DFT results

| Formula | Functional | Remark | Result |
|---|---|---|---|
| gas-phase reaction As(OEt)3 + HF → AsF(OEt)2 + EtOH | transition-state theory on r2SCAN-D4//PBE0-D3(BJ) | not checked against measurements; the barrier from the reactants' complex may be much higher | log10 k_eff (s⁻¹) per molecule at 100 Pa co-reactant pressure and 200 °C -1.7; log10 k_eff (s⁻¹) per molecule at 100 Pa co-reactant pressure and 300 °C -1.0; log10 k_eff (s⁻¹) per molecule at 100 Pa co-reactant pressure and 400 °C -0.5 |
| the gas-phase reaction SiMe2(NMe2)2 + HF → SiMe2F(NMe2) + HNMe2 | transition-state theory on ωB97M(2)//PBE0-D3(BJ) | not checked against measurements; the barrier from the reactants' complex may be much higher | log10 k_eff (s⁻¹) per molecule at 100 Pa co-reactant pressure and 200 °C 0.8; log10 k_eff (s⁻¹) per molecule at 100 Pa co-reactant pressure and 300 °C 1.0; log10 k_eff (s⁻¹) per molecule at 100 Pa co-reactant pressure and 400 °C 1.2 |
| gas-phase reaction SiMe(NMe2)3 + H2O → SiMe(NMe2)2(OH) + HNMe2 | transition-state theory on CCSD(T)//PBE0-D3(BJ) | not checked against measurements; the barrier from the reactants' complex may be much higher | log10 k_eff (s⁻¹) per molecule at 100 Pa co-reactant pressure and 200 °C -9.1; log10 k_eff (s⁻¹) per molecule at 100 Pa co-reactant pressure and 300 °C -7.2; log10 k_eff (s⁻¹) per molecule at 100 Pa co-reactant pressure and 400 °C -5.8 |
| the gas-phase reaction W(OEt)6 + NH3 → W(NH2)(OEt)5 + EtOH | transition-state theory on r2SCAN-D4//PBE0-D3(BJ) | not checked against measurements; the barrier from the reactants' complex may be much higher | log10 k_eff (s⁻¹) per molecule at 100 Pa co-reactant pressure and 200 °C -9.9; log10 k_eff (s⁻¹) per molecule at 100 Pa co-reactant pressure and 300 °C -7.9; log10 k_eff (s⁻¹) per molecule at 100 Pa co-reactant pressure and 400 °C -6.4 |
| the gas-phase reaction In(OEt)3 + H2O → In(OH)(OEt)2 + EtOH | transition-state theory on PBE0-D3(BJ) | not checked against measurements; the saddle lies below the separated products; the reactants first form a complex; the barrier from the reactants' complex may be much higher; at the collision or kT/h limit | log10 k_eff (s⁻¹) per molecule at 100 Pa co-reactant pressure and 300 °C 6.9 |
| gas-phase reaction Si(nPr)(OMe)3 + H2O → Si(nPr)(OH)(OMe)2 + MeOH | transition-state theory on ωB97M(2)//PBE0-D3(BJ) | not checked against measurements; the barrier from the reactants' complex may be much higher | log10 k_eff (s⁻¹) per molecule at 100 Pa co-reactant pressure and 200 °C -10.2; log10 k_eff (s⁻¹) per molecule at 100 Pa co-reactant pressure and 300 °C -8.1; log10 k_eff (s⁻¹) per molecule at 100 Pa co-reactant pressure and 400 °C -6.7 |
| the gas-phase reaction Mo(MeCp)(CO)2(NO) + NH3 → Mo(NH2)(CO)2(NO) + MeCpH | transition-state theory on PBE0-D3(BJ) | not checked against measurements; the saddle lies below the separated products; the barrier from the reactants' complex may be much higher | log10 k_eff (s⁻¹) per molecule at 100 Pa co-reactant pressure and 200 °C -13.5; log10 k_eff (s⁻¹) per molecule at 100 Pa co-reactant pressure and 300 °C -10.8; log10 k_eff (s⁻¹) per molecule at 100 Pa co-reactant pressure and 400 °C -8.8 |
| gas-phase reaction Si3H8 + H2O → SiH2(SiH3)(OH) + SiH4 | transition-state theory on CCSD(T)//PBE0-D3(BJ) | not checked against measurements; the barrier from the reactants' complex may be much higher | log10 k_eff (s⁻¹) per molecule at 100 Pa co-reactant pressure and 200 °C -16.4; log10 k_eff (s⁻¹) per molecule at 100 Pa co-reactant pressure and 300 °C -13.0; log10 k_eff (s⁻¹) per molecule at 100 Pa co-reactant pressure and 400 °C -10.6 |